First-principles data

Al$_{2}$SrH$_{2}$ in P$\bar{3}$m1, r2SCAN structure by r2SCAN with spin–orbit coupling + Boltzmann transport with a constant mean free path (remark: not checked against measurements) → transverse ordinary magnetoresistance Δρ/ρ$_{0}$ (three-axis mean, B × mean free path = 100 T·nm) 2.4 %, transverse ordinary magnetoresistance Δρ/ρ$_{0}$ (three-axis mean, B × mean free path = 1000 T·nm) 150 %, three-axis-averaged longitudinal orbital magnetoresistance at Bλ = 100 T·nm 0.74 %, three-axis-averaged longitudinal orbital magnetoresistance at Bλ = 1000 T·nm 24 %